Simulation summary

Compound & Space group & Functional & Energy relative to the composition-weighted average of Ti$_{2}$GeSi$_{3}$ and Ta$_{2}$GeSi$_{3}$ in their C2 forms [meV atom⁻¹] \\
\hline
monoclinic TaTiGeSi$_{3}$ & C2 & DFT-PBE & -15.13 \\